amorphous InGaZnO4 of low density (5.24 g/cm³), Zn atom (bonded to 4 O; 2.65 Å from the defect) at interstitial H (charge -1; as a hydroxyl; nearest metals Ga at 2.4 Å, Zn at 2.5 Å, Ga at 2.6 Å, Zn at 2.6 Å and Zn at 3.0 Å) by DFT (r2SCAN) (remark: not checked against measurements; a learned potential made the glass; metals trap two of the electrons, and in HSE06 such forms are almost never as stable as charge +1; includes a lasting rearrangement of the glass; without the cell's charged background, about 0.2 eV higher per unit of positive charge; with the core hole its sign may differ) → initial-state zinc 1s core-electron binding energy minus its mean value in the film without defects 0.09 eV, initial-state Zn 1s core-level binding energy shift relative to the same atom in the defect-free structure 0.16 eV